Simulation summary

Compound; Symmetry; Case; Theory; Remark; Result
Mg5Pt3; I4/mcm; -; rMS-RPBEl; -; density of states within about 0.4 eV of the Fermi level 0.359 states/eV per atom
LaFeO3 (lanthanum iron oxide); Pnma, orthorhombic; S(O) defect (5-fold site), 1 in 24; PBEsol; -; "density of states within about 0.4 eV of the Fermi level 0.526 states/eV per atom; spin polarisation near the Fermi level -65.63 %; largest spin moment on one atom 3.104 μB"
NiPdCu4Zn6; I4/mmm; -; revTPSS; -; density of states within about 0.4 eV of the Fermi level 0.332 states/eV per atom
ordered Hf0.375Ti0.625N; R-3m, rhombohedral; O(N) defect (site 3 of 4), 12.5% O; WC; -; density of states within about 0.4 eV of the Fermi level 0.409 states/eV per atom
Ge; R-3m, rhombohedral; -; PBEsol; doubtful: the k-mesh, or the interpolation on it, may be too coarse; density of states within about 0.4 eV of the Fermi level 0.527 states/eV per atom
intermetallic ZrNb5Au2; P-4m2, tetragonal; -; PBEsol; -; "density of states within about 0.4 eV of the Fermi level 1.065 states/eV per atom; energy of mixing from Nb3Au and Zr3Au in the Pm-3n structure 3.321 meV/atom"
intermetallic MnFe2Ni2; R-3m, rhombohedral; Cu(Fe) defect, 1 in 14; HSE06; -; "density of states within about 0.4 eV of the Fermi level 0.267 states/eV per atom; spin polarisation near the Fermi level -8.94 %; net spin moment of the cell 79.54 μB; largest spin moment on one atom 4.026 μB"
MgSn4Se5 (magnesium tin selenide); C2/m, monoclinic; Ge(Sn) defect (site 2 of 2), 1 in 12; optB88-vdW; -; density of states within about 0.4 eV of the Fermi level 0.049 states/eV per atom
Y2PdAg; Fm-3m; Au substituting for Ag, 1 in 8; r²SCAN+SOC; -; density of states within about 0.4 eV of the Fermi level 0.641 states/eV per atom
intermetallic Ti2Mo3; R-3m, rhombohedral; Nb(Mo) defect (8-fold site), 1 in 21; HSE06; -; density of states within about 0.4 eV of the Fermi level 0.829 states/eV per atom
intermetallic MgHfPd2; Fm-3m, cubic; Ti(Hf) defect, 1 in 8; r²SCAN+rVV10; -; density of states within about 0.4 eV of the Fermi level 0.583 states/eV per atom
intermetallic Ba3Pd4Au4; I-42m, tetragonal; H(i)^{0} defect, 33-atom cell; r2SCAN; -; density of states within about 0.4 eV of the Fermi level 0.195 states/eV per atom